DFT results

Formula & Case & Theory & Remark & Ir 4f7/2 binding energy (referenced to the Fermi level, calibrated to one measured line) [eV] & ΔEB(Ir 4f7/2) relative to the substrate line [eV] \\
\hline
clean (111) surface of iridium & surface Ir atom (bonded to 9 Ir, and to Cl of the adsorbate; 0.1 Å above the adsorbate-free surface's top heavy atom; one of 2 alike) beside intact adsorbed ZrCl4, coverage 0.98 per nm² & RPBE ΔSCF on r2SCAN+rVV10 geometries & its lab check passed, but had no case like this & 60.57 & -0.24 \\